Simulation summary

r²SCAN+D3(BJ) predicts that C6H2B2Cl2Te4 in P-1 (at a pressure of 2 GPa) (remark: doubtful) has a hole mass (harmonic mean over directions) of 1.063 m_e.
rev-vdW-DF2 gives Ga2 In4 S1 Se5 in P3m1 (at a pressure of 8 GPa) (remark: doubtful) an electron effective mass of 0.09 electron masses.